{"compound": "AlGa2PSb2", "space_group": "#156", "system": "(0001) in-plane biaxial strain of +0.75%", "method": "r2SCAN", "strain perpendicular to the (0001) plane [%]": -0.344}
{"compound": "intermetallic Fe2CoPt5", "space_group": "#123", "system": "keeping the Fe2CoNi5 lattice", "method": "PBE", "net spin moment [μB per atom]": 0.9}